Simulation summary

Q: What does B3LYP give for MnB2GeO6 in R-3, no. 148?
A: The theoretical widest gap near the Fermi level is 4.963 eV, the theoretical gap between filled and empty levels is 4.963 eV and the largest spin moment on one atom is 4.511 μB.

Task: estimate the LDA result for TiMoAl4 in Imma.
Answer: density of states within about 0.4 eV of the Fermi level 0.598 states/eV per atom and largest spin moment on one atom 0.000 μB

Q: What does PET-OMat-S (machine-learned potential) give for Hf6Al2N in Fm-3m?
A: The longitudinal speed of sound in a polycrystal is 4.279 km/s, the transverse speed of sound in a polycrystal is 2.220 km/s and the elastic Debye temperature is 279.1 K.

Task: estimate the PBEsol result for Ti6Ga2C in Fm-3m, no. 225.
Answer: lattice constant a 8.101 Å, density 5.481 g/cm³, mean distance to the nearest neighbour 2.245 Å and mean distance from Ga to its 12 nearest neighbours 2.864 Å

Task: estimate the SCAN result for TiNb3Al12 in Im-3m, no. 229 (remark: doubtful: it includes the strain energy of another functional's geometry).
Answer: formation energy -0.34 eV/atom

Task: estimate the HSE06 result for a neutral Rh interstitial in LaRh2P2 in P3221 (30-atom cell).
Answer: density of states within about 0.4 eV of the Fermi level 0.338 states/eV per atom

Task: estimate the r2SCAN+rVV10 result for an ultrathin sheet of Mn2GeI6 in P-31m, no. 162 (layer number N = 1) (remark: not the ground state).
Answer: electron affinity 3.47 eV

Q: What does PET-OMat-S (machine-learned potential) give for a neutral Ar interstitial defect in CaPt3B in P-31m, no. 162 (30-atom cell, chemical potentials of the pure elements)?
A: The formation energy is 6.12 eV.